Calculated properties

Formula	Symmetry	Method	Result
GaRhGe	F-43m	r2SCAN	Ge 4s PDOS per atom integrated over occupied states 1.4; normalized first moment of the occupied Ge 4s projected density of states about EF -8.87 eV; Ge 4p PDOS per atom integrated over occupied states 2.5; normalized first moment of the occupied Ge 4p projected density of states about EF -3.79 eV
SrLaGa4	P6/mmm	r2SCAN	reflectivity (450 nm) 45 %; reflectivity (550 nm) 43 %; reflectivity (633 nm) 46 %; reflectivity (650 nm) 48 %
NiCaCN	P4/nmm	r2SCAN	L* value 64; a* value -1; CIE 1976 b* coordinate -1; chroma in the CIE L*a*b* colour space 1
NiSrAsH	P4/nmm	r2SCAN	real part of the relative permittivity at 633 nm 2.7; ε2 at 633 nm 6.6
PtBa6O5	C2/m	HSE06	calculated Eg^dir 3.02 eV; calculated band-gap energy (incl. SOC) 2.90 eV; calculated smallest same-k valence-to-conduction gap with SOC 2.96 eV
Ni5MnGe	P4/mmm	r2SCAN	spectral width of the indefinite-permittivity range 0.00 eV; interband ε2 averaged over 800–2500 nm 33
FeSn3	Cmce	r2SCAN	resistivity–mean free path product along the worst axis 23.6 ×10⁻¹⁶ Ω m²; current spin polarization 74 %
PuYbO4	R-3m	r2SCAN	mn* parallel to the (001) plane 11 m_e
Mo2Y2Si2C	C2/m	r2SCAN	DOS(EF) 0.24 per eV per atom
AlPd3Ca3	Cmcm	r2SCAN	Drude plasma energy ħΩ_p 3.51 eV; root-mean-square Fermi velocity 4.80 ×10⁵ m/s; figure of merit ρ0λ 20.9 ×10⁻¹⁶ Ω m²; ωp,min 2.58 eV; ħω_p (max) 4.50 eV; best-axis ρλ 14.9 ×10⁻¹⁶ Ω m²
TiNi2Si3	I4/mmm	r2SCAN	NN Ni–Si separation 2.17 angstrom; NN Ti–Si separation 2.82 angstrom
CaVF6	P-1	r²SCAN+U	compression modulus 8 GPa